Computed values

1. In2WO6 (P42/mnm): DFT (r2SCAN) In phonon band center 171 cm⁻¹, W phonon band center 185 cm⁻¹, O phonon band center 442 cm⁻¹